Calculations on Nb4TaIr11 (space group Amm2) (close pair) with HSE06 hybrid DFT yield a density of states N(E) averaged over approximately E_F ± 0.4 eV of 0.353 states/eV per atom.